When BaPbAlBiO6 (F-43m, #216) is calculated with HSE06 (remark: doubtful: the cell and its end members may not have kept one structure), the energy relative to the composition-weighted average of Ba2AlBiO6 and Pb2AlBiO6 in their Fm-3m forms is -0.081 meV/atom.
We ran r2SCAN on CaLaInGa (F-43m, #216) and found that its mean density of states in a window of roughly ±0.2 eV centred on E_F is 0.635 states/eV per atom and its Fermi velocity averaged over the Fermi surface is 5.627 10⁵ m/s.
We ran DD-RSH-CAM on a N substitutional on O (4-fold site) in BaSrSe2O8 (R-3, #148) (N doping level: 3.12%) (remark: doubtful) and found that its calculated maximum gap around the Fermi energy is 5.684 eV.
When VSnS2Se2 (Pm) is calculated with r²SCAN+D3(BJ), the mean density of states in a window of roughly ±0.4 eV centred on E_F is 0.401 states/eV per atom, the near-E_F spin polarization is 64.71 % and the maximum spin magnetic moment on a single atom is 1.306 μ_B.
When a Ga substitutional on Pb in TiPdPb (F-43m, #216) (1-in-8 replacement) is calculated with PBEsol, the substitution energy E_sub is -0.28 eV.
When a Te substitutional on Cl in CN5H4Cl (Cc, #9) (1-in-4 replacement) is calculated with DSH (remark: doubtful), the calculated maximum gap around the Fermi energy is 3.253 eV.
We ran LDA on a NaICl2(10-10) slab (P6_3/mmc, #194) (7.6 Å slab) (remark: doubtful: it includes the strain energy of another functional's geometry) and found that its E_surf is 0.17 J m⁻².
We ran optB88-vdW on TaPd2 (I4/mmm, #139) (remark: without LO-TO splitting) and found that its highest-frequency Γ mode without LO–TO splitting is 215 cm-1.
We ran r²SCAN+rVV10 on a Ru2Si(001) slab (C2/m, #12) (10.8 Å slab) and found that its mean density of states in a window of roughly ±0.2 eV centred on E_F is 0.657 states/eV per atom.
When Ca2CrTaO6 (C2/m) is calculated with SOGGA11 (remark: not the ground state), the maximum spin magnetic moment on a single atom is 2.670 μ_B.
We ran HSE06 on ordered Ga0.125Al0.875N (Amm2, #38) and found that its calculated maximum gap around the Fermi energy is 4.336 eV and its calculated energy separation between the highest filled and lowest empty states is 4.336 eV.
We ran BEEF-vdW on a neutral La-on-Al antisite in LaZnAl2Si (I4mm) (25-atom cell, from the pure elements) (remark: doubtful: it includes the strain energy of another functional's geometry) and found that its ΔE_f is 1.89 eV.